Simulation summary

r²SCAN run on YBiSiO5 (space group No. 61) finished: main component Vzz of the EFG tensor at Si = -1.32 ×10²¹ V/m², EFG asymmetry parameter η at the Si site = 0.92